[rVV10] Br5Ca2CdI (Cm, No. 8), -1.2% [010] uniaxial strain: E(ε) − E(0) = 0.523 meV per atom, stress along the uniaxial loading direction (positive for tension) = -0.431 GPa
[GGA-PBEsol] TiW (P4/nmm, No. 129): lowest zone-center optical phonon frequency (negative if imaginary) = 126.5 cm-1
[HSE06] AcCuO6Se (P312, No. 149) (remark: doubtful: two programs disagree under PBEsol): theoretical energy band gap = 2.57 eV
[WC] Na3LuBr6 (R3), on the lattice of Na3LuCl6: theoretical smallest direct gap = 4.640 eV
[optB88-vdW] Al2InN5Sc2 (C2/m, No. 12): electron effective mass = 0.57 m0
[HISS] AlMnMo (I4mm, No. 107): bulk modulus B_0 = 213 GPa
[LDA] MgTa3 (P4/mmm, No. 123): mean atomic volume = 17.6 Å³/atom
[HSE06] B2FeO6Sc (R-3, No. 148) (remark: not the ground state): mean atomic volume = 9.5 Å³/atom
[EAM (force field)] AlNi7 (I4/mmm, No. 139), +0.75% (100) biaxial strain: mean atomic volume = 11.0 Å³/atom
[r²SCAN] K2O5S2 (P2_1/m, No. 11), -2.25% (001) biaxial strain: lowest zone-center optical phonon frequency (negative if imaginary) = 56.99 cm-1
[PET-OMat-S+D3(BJ) (machine-learned potential)] CdHg4Mg2Se7 (R3m, No. 160): elastic constant C44 = 12.26 GPa, ν_H = 0.367, isotropic aggregate V_P = 3.236 km/s, S-wave velocity of the polycrystalline material = 1.482 km/s, θ_D^el = 163.1 K
[WC] CsCl-type InRh (Pm-3m, No. 221): N(E) within ~0.2 eV of E_F = 0.630 states/eV per atom, average v_F = 3.940 10⁵ m/s